Simulation summary

compound, case, theory, C 2p contribution to the orbital occupied by the extra electron at the optimized anion geometry [%], Pt 5d contribution to the orbital occupied by the extra electron at the optimized anion geometry [%], Pt 6s contribution to the orbital occupied by the extra electron at the optimized anion geometry [%], C 2s contribution to the orbital occupied by the extra electron at the optimized anion geometry [%], P 3p contribution to the orbital occupied by the extra electron at the optimized anion geometry [%], excess-electron MO fraction outside the free atoms' occupied AO shells (optimized anion) [%]
gaseous PtMe2(PMe3), name: dimethyl(trimethylphosphine)platinum, ωB97M-V//ωB97X-D3(BJ), 30, 25, 16, 7, 6, 14